| Formula | Symmetry | System | Functional | Strain energy [meV per atom] | Mean biaxial stress (tension positive) [GPa] |
|---|---|---|---|---|---|
| trigonal Cd2S3Se3Zn4 | P3m1, trigonal | +0.5% biaxial strain in the (10-10) plane | r2SCAN | 0.399 | 0.552 |